[MACE-MPA-0 (machine-learned potential)] CdZnSSe (P3m1, #156): cell volume per atom = 24.9 Å³ per atom
[DFT-PBEsol] InGa2Al3N6 (Cm, #8), -0.5% uniaxial strain along [001]: cell volume per atom = 11.5 Å³ per atom